compound & space group & method & remark & result & expt. \\
\hline
GdB$_6$ & Pm$\bar{3}$m & GGA-PBEsol & without LO-TO splitting & highest phonon wavenumber at q = 0 (without LO–TO splitting) 1347 cm-1 & highest zone-centre phonon 1279 cm⁻¹ (A1g mode, Raman) \\
Na2TeCl2Br4 & I4/m & LDA & - & mean atomic volume 27.5 Å³/atom & - \\